{"compound": "In3Ga2As4Bi", "space_group": "R3m", "method": "PET-OMAD-S (machine-learned potential)", "lowest optical phonon frequency at Γ (imaginary shown as negative) [cm^-1]": 21.83}